1. ZrGe3 (Cmcm, #63): PBEsol+D3(BJ) G_Hill 73.72 GPa, aggregate Young's modulus Y (VRH) 183.9 GPa, VRH Poisson's ratio 0.247, aggregate compressional wave velocity V_P 5.438 km/s, transverse wave speed c_T in a polycrystalline solid 3.152 km/s, Debye temperature from elastic wave velocities 402.7 K
2. HfPt2O6 (P-31m), neutral Hf interstitial, 27-atom cell: r2SCAN largest displacement of a host atom 1.198 Å
3. HgZn3S4 (P3m1), (11-20) surface, 9.6 Å film: HISS ionisation energy 6.8 eV
4. In6AuPd5(001) surface (P2/m, #10), 7.0 Å film: HSE06 calculated band gap 0.0 eV